Calculated properties

At the r2SCAN meta-GGA level, Ag2CaF8Ir in P2/m, No. 10 shows a saturation magnetization of 0.070 T and a Fermi-level spin polarization of -99 %. At the r2SCAN meta-GGA level, LaYPd4Al2 in P-6m2 shows a shortest Pd–Al bond length of 2.61 Å, a shortest Y–Pd bond length of 2.94 Å and a shortest La–Pd bond length of 3.11 Å. According to r2SCAN+rVV10, C6H10EuN3O11P2 in C2/c, No. 15 has a shortest Eu–O bond length of 2.30 Å. According to r2SCAN meta-GGA, BBe2F2O3Rb in R32, No. 155 has an electric field gradient Vzz at Rb of 4.93 ×10²¹ V/m², a rubidium electric field gradient (EFG) asymmetry parameter of 0.00, a magnitude of the Rb quadrupole coupling constant of 15.9 MHz, a position of the highest-frequency peak in the rubidium NQR spectrum of 7.95 MHz, an electric field gradient Vzz at Be of -0.164 ×10²¹ V/m² and a beryllium electric field gradient (EFG) asymmetry parameter of 0.00. At the r2SCAN meta-GGA level, Y5Ag2Ga2 in Cmce shows an electric field gradient Vzz at Ag of -7.30 ×10²¹ V/m², a silver electric field gradient (EFG) asymmetry parameter of 0.33, an electric field gradient Vzz at Ga of 3.02 ×10²¹ V/m², a gallium electric field gradient (EFG) asymmetry parameter of 0.96, a magnitude of the Ga quadrupole coupling constant of 12.5 MHz and a position of the highest-frequency peak in the gallium NQR spectrum of 7.14 MHz. According to r2SCAN + spin-orbit coupling, Ag2SiTe4Zn in I-4, No. 82 has a split-off energy Δso of 0.67 eV, a SOC-induced valence-band spin splitting of 20 meV, a spin-splitting coefficient αVB of 0.45 eV Å and a conduction-band spin splitting of 0.00 meV. At the r2SCAN+rVV10 level, MgGa2Br4 in C2/m shows a shortest Mg–Br bond length of 2.65 Å and a shortest Ga–Br bond length of 2.80 Å. According to r2SCAN meta-GGA, FeIrTi6 in I4/mmm, No. 139 has a volume of 15.7 A^3/atom. According to r2SCAN meta-GGA, HoPdZn in P-62m has an intraband plasma frequency of 3.84 eV, a r.m.s. Fermi speed of 3.91 ×10⁵ m/s, a product of resistivity and mean free path of 14.6 ×10⁻¹⁶ Ω m², an ωp,min of 3.24 eV, a maximum plasma frequency of 4.83 eV and a ρλ product along the best axis of 9.33 ×10⁻¹⁶ Ω m². At the r2SCAN meta-GGA level, ScZr4 in I4/m, No. 87 shows a shortest Sc–Zr bond length of 3.20 Å and a nearest-neighbour spacing d(Zr–Zr) of 3.20 Å. At the r2SCAN meta-GGA level, Y2Pt5Cu2Zn in P4/mbm shows an electric field gradient Vzz at Y of -3.39 ×10²¹ V/m², an yttrium electric field gradient (EFG) asymmetry parameter of 0.40, an electric field gradient Vzz at Cu of -5.21 ×10²¹ V/m², a copper electric field gradient (EFG) asymmetry parameter of 0.63, a magnitude of the Cu quadrupole coupling constant of 27.7 MHz and a position of the highest-frequency peak in the copper NQR spectrum of 14.7 MHz. According to r2SCAN meta-GGA, CoCrNi2 in Pmmn, No. 59 has a ΔHf of 0.08 eV/atom. According to r2SCAN+rVV10, Fe(SCN)2 in C2/m has a per-atom electron population of the occupied Fe(3d) states of 6.3, a centroid of the occupied Fe 3d PDOS (E_VBM = 0) of -3.19 eV, a per-atom electron population of the occupied C(2p) states of 2.1, a centroid of the occupied C 2p PDOS (E_VBM = 0) of -5.64 eV, a per-atom electron population of the occupied N(2p) states of 3.7 and a centroid of the occupied N 2p PDOS (E_VBM = 0) of -5.37 eV. According to r2SCAN meta-GGA, La2Ni3In5 in Cmc21 has a volume of 21.3 A^3/atom. According to r2SCAN meta-GGA, Ti3Ni3Pt2 in Pmmm has a mean interband ε″ (800–2500 nm) of 41. According to r2SCAN+rVV10 shifted to the HSE06 gap, C30H16Cl2CuN4O4 in P-1, No. 2 has a calculated E_onset − Eg of 0.30 eV, a photon energy at which the direct absorption coefficient reaches 10 μm⁻¹ of 2.76 eV, an α at 589 nm (direct transitions only) of 0.00 per μm and an ideal solar cell efficiency for a 0.5 μm thick absorber with direct absorption only of 10.9 %.